First-principles data

GGA-PBEsol predicts that tetragonal Nb₃Pt₆VZn₂ (No. 107) has a heat of formation of -0.64 eV atom⁻¹.
PET-OMAD-S (machine-learned potential) predicts that orthorhombic InLa₂Si₂ (No. 71) has an atomic volume of 24.0 A^3/atom.
BLYP predicts that Ti6InSb2 (P-62m) (remark: doubtful: it includes the strain energy of another functional's geometry) has a heat of formation of -0.16 eV atom⁻¹.
GGA-PBEsol gives CdP₂Sn chalcopyrite an atomic volume of 24.9 A^3/atom.
WC predicts that hexagonal Al₃CuGe₂La₃ (No. 189) has a D(E) averaged from about 0.2 eV below to about 0.2 eV above E_F of 0.541 states/eV per atom.
mBJ predicts that 8H-CSi (uniaxially strained by +3% along [0001]) has a calculated minimum direct band gap of 3.827 eV. In the lab, unstrained CSi (cubic, F-43m) shows a smallest direct gap of 6.0 eV (300 K).
GGA-PBEsol predicts that hexagonal Au₃BaGa₂ (No. 191) has a D(E) averaged from about 0.2 eV below to about 0.2 eV above E_F of 0.438 states/eV per atom, a G_H of 26.95 GPa, a polycrystalline Young's modulus (Hill) of 73.03 GPa, an elastic stiffness constant C11 of 104.4 GPa, an elastic stiffness constant C12 of 58.02 GPa and an elastic stiffness constant C13 of 78.53 GPa.
GGA-PBEsol predicts that tetragonal AgGe₂NiY (No. 119) has an elastic stiffness constant C33 of 187.2 GPa, an elastic stiffness constant C44 of 54.71 GPa, a free-carrier plasma energy averaged over all directions of 4.944 eV, an intraband plasma frequency ω_p (E ∥ ab) of 4.325 eV, an unscreened plasma frequency along c of 5.994 eV and a ⟨ρλ⟩ (orientational average) of 13.09 10⁻¹⁶ Ω m².